First-principles data

compound & symmetry & system & functional & result \\
\hline
SrCaTe4 & P4/nbm & - & DFT-PBEsol & elastic constant C33 56.47 GPa; elastic constant C44 22.35 GPa; Poisson's ratio (Hill average) 0.265 \\
IrPTe & No. 14 & - & DFT-PBEsol & electron effective mass 0.78 electron masses \\
La3NPBi & No. 11 & (010) facet, 4.3 Å thin film & DFT-HSE06 & ionization energy 3.24 eV \\
Sc2RuCo & No. 123 & - & DFT-r2SCAN & volume 15.6 Å³ per atom \\
Mg2CdHg5S8 & I-42m & - & PET-MAD-S 1.6 (machine-learned potential) & transverse speed of sound in a polycrystal 1.572 km/s; elastic Debye temperature 180.4 K \\
Zr2N & No. 141 & (101) facet, 8.1 Å thin film & DFT-r2SCAN & surface energy 2.27 J/m² \\
MgSc4C2S & No. 187 & - & PET-OMat-S (machine-learned potential) & shear modulus (Hill average) 37.61 GPa; Young's modulus (Hill average) 96.19 GPa; elastic constant C11 172.1 GPa; elastic constant C12 46.79 GPa; elastic constant C13 23.52 GPa; elastic constant C33 131.1 GPa \\
LaPtAuAl2 & P4/nmm & (100) surface, 8.7 Å film & DFT (LDA) & work function 4.13 eV \\
Cs2TaSI5 & No. 107 & bromine on the sulfur site, substituted fraction x = 1/4 & GW (G0W0@r2SCAN) & computed widest gap near the Fermi level 1.325 eV; computed gap between filled and empty levels 1.188 eV \\
NaAuSe2 & No. 14 & (010) facet, 12.5 Å thin film & HSE12s+SOC & computed smallest direct gap 0.713 eV \\
V2AgO6 & No. 2 & (110) facet, 9.9 Å thin film & DFT-PBEsol & electron affinity 6.54 eV \\
LaHf2Ir2 & No. 139 & neutral antisite hafnium on the lanthanum sublattice, 25-atom supercell & DFT-r2SCAN & mean outward shift of the defect site's first shell of neighbours -0.028 Å; largest shift of a host atom 0.107 Å \\